Calculated properties

crystal & symmetry & theory & result \\
\hline
AuHgAgS$_{2}$ & C2/c, no. 15 & r2SCAN+rVV10 & atomic volume 22.8 Å3/atom \\
PtK$_{2}$As$_{2}$ & Cmmm, no. 65 & r2SCAN+rVV10 & formation energy -0.53 eV per atom \\
PbNb$_{3}$La & P4/nmm, no. 129 & isotropic Eliashberg theory in r2SCAN & T$_{c}$ (isotropic Migdal–Eliashberg) 4.9 K \\
U$_{3}$ThB$_{8}$ & P6/mmm, no. 191 & DFT-r2SCAN & crystallographic density D$_{x}$ 12.20 g/cm^3; formation energy ΔE$_{cp}$ relative to the most competing phases 60 meV per atom; crystal binding energy relative to isolated atoms 6.51 eV per atom; DOS at the Fermi level 0.61 per eV per atom \\